Formula & Case & Method & Remark & Result \\
\hline
Cl-covered monoclinic HfO2(-111), 9.2 Cl atoms/nm² & ligand transfer Cl* + Ga(CH3)3 → CH3* + GaCl(CH3)2, which hands CH3 to a top Hf atom (originally bonded to 4 O and 3 Cl), lateral cell area of 1.31 nm² & ωB97M-V//r2SCAN+rVV10 & r2SCAN+rVV10 missed its lab check on barriers; a far lower form of the product probably exists; a lower path may exist; includes the strain of a crowded layer; the saddle may be that of another motion & reverse barrier (from the adsorbed products) 1.18 eV \\
a Si dangling bond (backed by three C) near the interface of nitrided SiO2 on the polar faces of 4H-SiC & 0.7 Å into the 4H-SiC from interface 1, the Si face, (0001), of 4H-SiC against nitrided SiO2, total charge 0, reaction: Si-F + H2O → Si-OH + HF & HSE & one path at one site in one model; an end point may not be fully relaxed; not checked against measurements & reverse barrier 1.55 eV \\
amorphous SiO2 with 4.1 OH per nm² & etch step (*O)2SiF2 + HF(g) → (*O)SiF3 + *OH (HF breaking the Si-O back bond, with a neighbouring group of the surface as the proton's relay), at a site where one Si atom starts bonded to F at 1.58, F at 1.58, O at 1.59, O at 1.61 Å, 1.45 nm² cell & ωB97M-V//r2SCAN+rVV10 with a CCSD(T) cluster correction & r2SCAN+rVV10 missed its lab check on barriers; one patch of a glass that a learned potential made; one site of one small amorphous model; the surface is metastable, as it has a lower form & reverse barrier 2.43 eV \\
N3≡Ga• dangling bond near the SiO2/Al0.25Ga0.75N polar-face interfaces & 0.6 Å into the Al0.25Ga0.75N from interface 1, the metal face, (0001), of Al0.25Ga0.75N against SiO2, total charge 0, reaction: among the atoms of Ga-H + HF, a step that breaks Ga-H and F-H and forms Al-F and H-H & HSE & one path at one site in one model; a more direct path may be much lower; an end point may not be fully relaxed; not checked against measurements & reverse barrier 0.65 eV \\
monoclinic ZrO2(-111), hydroxylated with 2.3 nm⁻² terminal OH, 2.3 nm⁻² bridging OH and 2.3 nm⁻² H2O & reaction O-H* + Hf(NEtMe)4 → O-Hf(NEtMe)3* + HNEtMe (first ligand exchange), 1.33 nm² slab cell & RPBE//r2SCAN+rVV10 & r2SCAN+rVV10 missed its lab check on barriers; a higher saddle may lie on the way; the saddle covers only a later part of the step; the saddle covers only part of the step & reverse barrier (from the adsorbed products) 0.21 eV \\
Si0.75Ge0.25(001)/SiO2 interface with Si0.75Ge0.25 pseudomorphically strained to Si & Si dangling bond (backed by two Si and one Ge, a model of the Pb1 centre) near the interface, 1.0 Å into the Si0.75Ge0.25 from interface 1, total charge +1, reaction: Si-F → bare Si + F in a nearby bond & HSE & one path at one site in one model; the bonds that change differ from those named; the products have a lower arrangement; not checked against measurements & reverse barrier 0.06 eV \\
3C-SiC(001) (2×1), H-covered apart from the site & reaction AlCl3(g) → AlCl2* + Cl* (dissociative adsorption) at the two atoms of one dimer (bare Si and bare Si), 1.52 nm² slab cell & RPBE//r2SCAN+rVV10 & r2SCAN+rVV10 missed its lab check on barriers; a higher saddle may lie on the way; the saddle covers only a later part of the step; the saddle covers only part of the step & reverse barrier 0.05 eV \\
Si(100)-(2×1), with one NH2 and one H on each dimer, and every NH2 on the same side of the row & etch step (*Si)2(*SiH)Si(NH2) + HF(g) + HF(g) → (*Si)2(*SiH)SiF + HF(g) + NH3(g) (HF replacing NH2, with a second HF as the proton's relay), 1.18 nm² cell & RPBE//r2SCAN+rVV10 & r2SCAN+rVV10 missed its lab check on barriers; a higher saddle may lie on the way; the saddle covers only a later part of the step; the saddle covers only part of the step & reverse barrier (from the adsorbed products) 0.19 eV \\
hydrogen-terminated germanium (110) with one Ge-H bond per top-layer atom & etch step (*Ge)Ge(OH)3 + H2O(g) + NH3(g) → *GeH + Ge(OH)4(g) + NH3(g) (H2O breaking the last Ge-Ge back bond, with NH3 as the proton's relay; once the site has reacted with 2 H2O), periodic slab with a lateral area of 1.36 nm² & HSE06-D3(BJ)//r2SCAN+rVV10 with a ωB97M-V cluster correction & r2SCAN+rVV10 missed its lab check on barriers; may include the relief of strain in an etched pit & reverse barrier (from the adsorbed products) 1.48 eV \\
Si0.5Ge0.5(001)/SiO2 interface with Si0.5Ge0.5 pseudomorphically strained to Si & Si dangling bond (backed by two Si and one Ge, a centre of the Pb family) near the interface, 0.9 Å into the Si0.5Ge0.5 from interface 1, total charge 0, reaction: Si-H + H′2 → Si-H′ + HH′ & r²SCAN & one path at one site in one model; the products have a lower arrangement; the same calculation in HSE06 missed its lab check & reverse barrier 2.39 eV; reaction energy (final less initial state) 0.09 eV \\
bare InP(110) & etch step COF2(g) → COF (on 1 P) + F (on 1 In) (COF2 breaking its C-F bond), 1.47 nm² cell & HSE06-D3(BJ)//r2SCAN+rVV10 & not checked against measurements; the path starts from an adduct; the saddle covers only a later part of the step; the saddle covers only part of the step & reverse barrier 0.53 eV \\
H/Si0.5Ge0.5(100)-(2×1) at a coverage of one H on each dimer atom & etch step (*Si)SiH3 + *Ge-H → *Si-*Ge + SiH4(g) (SiH4 leaving, with a neighbour's H; once the site has reacted with 2 H2), starting coordination of the Si site: 3 H at 1.48, 1.49, 1.49 Å + 1 Si at 2.35 Å, scissile bond 2.35 Å, A_cell = 1.22 nm² & HSE06-D3(BJ)//r2SCAN+rVV10 & r2SCAN+rVV10 missed its lab check on barriers; a lower path may exist; may include the relief of strain in an etched pit; one random arrangement of the alloy & reverse barrier (from the adsorbed products) 0.28 eV \\
bare (111)B face of GaAs reconstructed with 2×2 periodicity & reaction H2S(g) → SH* + H* (dissociative adsorption) at two atoms of one trimer (bare As and bare As), 1.66 nm² slab cell & HSE06-D3(BJ)//r2SCAN+rVV10 & r2SCAN+rVV10 missed its lab check on barriers; other bonds change too & reverse barrier 0.23 eV \\
otherwise H-terminated Ge(001)-(2×1) & reaction SiH2Cl2(g) → SiHCl2* + H* (dissociative adsorption; SiHCl2 goes to the Sn atom and H to the Ge atom) at the two atoms of one dimer (bare Ge and bare Sn), 2.56 nm² slab cell & rev-vdW-DF2//r2SCAN+rVV10 & r2SCAN+rVV10 missed its lab check on barriers; one fragment hasn't reached its own site; the product isn't quite the equation's; the saddle may be that of another motion & reverse barrier (from an intermediate) 0.76 eV \\
pristine IrO2(110) surface & etch step *Ir + *OH + HF(g) → *Ir-F + H2O(g) (HF turning OH into H2O; once the site has reacted with 1 HF), lateral cell area of 1.20 nm² & rev-vdW-DF2//r2SCAN+rVV10 & not checked against measurements; its electronic state is in doubt; other bonds change too; the saddle covers only part of the step & reverse barrier (from the adsorbed products) 0.14 eV \\
β-Si3N4(0001) with 6.0 NH2 and 6.0 NH per nm² & etch step (*N)2Si(OH)2 + HF(g) → (*N)SiF(OH)2 + *NH (HF breaking the Si-N back bond; once the site has reacted with 1 H2O; the site also has a dative bond to *NH2), 1.50 nm² cell & HSE06-D3(BJ)//r2SCAN+rVV10 & r2SCAN+rVV10 missed its lab check on barriers; a higher saddle may lie on the way; a lower path may exist; includes the relief of any strain from the step before; other bonds change too & reverse barrier 2.34 eV \\
bare anatase TiO2(001) & etch step Cl2(g) → Cl (on 1 O and 1 Ti) + Cl (on 1 Ti), with the surface's Ti-O parted (Cl2 breaking its Cl-Cl bond), lateral cell area of 1.28 nm² & ωB97M-V//r2SCAN+rVV10 & not checked against measurements; a higher saddle may lie on the way; a lower path may exist; the saddle covers only a later part of the step; the saddle covers only part of the step; the surface is metastable, as it has a lower form & reverse barrier 0.64 eV \\
GaN(0001), with three Cl for every four top Ga atoms & etch step *GaCl2 + *N + HF(g) + H2O(g) → *GaCl2-F + *N-H + H2O(g), where F is shared with Ga (HF splitting its H-F bond over GaCl2 and N, with H2O as the proton's relay), 1.05 nm² cell & ωB97M-V//r2SCAN+rVV10 & not checked against measurements; a higher saddle may lie on the way; other bonds change too; the polar slab has an unscreened field; the product isn't quite the equation's; the saddle covers only a later part of the step; the saddle covers only part of the step & reverse barrier (from the adsorbed products) 1.43 eV \\
bare InAs(110) & etch step *InBr2 + Br2(g) → *InBr2-Br + Br (on 1 As), where Br is shared with In (Br2 splitting its Br-Br bond; once the site has reacted with 2 Br2), 1.57 nm² cell & rev-vdW-DF2//r2SCAN+rVV10 & not checked against measurements; a higher saddle may lie on the way; a lower path may exist; the saddle covers only a later part of the step; the saddle covers only part of the step; the saddle may be that of another motion & reverse barrier 1.61 eV \\
fluorinated wurtzite ZnO(10-10), with 11.9 F per nm² & etch step HF(g) → F (on 3 Zn) + H (on 1 O), with the surface's O-Zn parted (HF splitting its H-F bond, starting over Zn and O), 1.34 nm² cell & HSE06-D3(BJ)//r2SCAN+rVV10 & not checked against measurements; a higher saddle may lie on the way; a lower path may exist; the saddle covers only a later part of the step; the saddle covers only part of the step; the surface is metastable, as it has a lower form & reverse barrier 0.09 eV \\
O-precovered Ir(111) (θ_O = 0.25 ML, fcc hollow, 2×2) & reaction RuCp2 → Ru(C5H5)* + C5H5* (dissociative adsorption), 1.02 nm² slab cell & RPBE//r2SCAN+rVV10 & r2SCAN+rVV10 missed its lab check on barriers; a lower path may exist; the saddle covers only part of the step & reverse barrier (largest rise from a minimum to a saddle) 0.25 eV \\
clean rutile-type SnO2(110) & etch step *SnBr + HBr(g) → *SnBr-Br + H (on 1 O) (HBr splitting its H-Br bond; once the site has reacted with 1 HBr), periodic slab with a lateral area of 1.29 nm² & r2SCAN+rVV10 & not checked against measurements; a higher saddle may lie on the way; other bonds change too; sensitive to the slab's thickness; the product isn't quite the equation's; the saddle covers only a later part of the step; the saddle covers only part of the step & reverse barrier 0.42 eV \\
5-coordinated surface site of ScF3 (100) & ligand transfer F* + BCl3 → Cl* + BFCl2, which hands Cl to a top Sc atom (originally bonded to 5 F; already with 2 Cl in place of as many F), lateral cell area of 1.62 nm² & rev-vdW-DF2//r2SCAN+rVV10 & r2SCAN+rVV10 missed its lab check on barriers; a higher saddle may lie on the way; other bonds change too; the saddle covers only a later part of the step; the saddle covers only part of the step & reverse barrier (from the adsorbed products) 0.81 eV \\
Ta(110) with 0.8 F per nm² on its terrace & etch step *TaOF + *F → TaOF2(g) (the Ta is an adatom, and takes F from the terrace), 1.23 nm² cell & r2SCAN+rVV10 & not checked against measurements; a higher saddle may lie on the way; its electronic state is in doubt; the product is barely a minimum & reverse barrier (from the adsorbed products) 0.02 eV \\